First-principles data

Within r²SCAN, HLi in P-6m2, No. 187 is found to have a magnetic moment per atom of 0.00 μB/atom.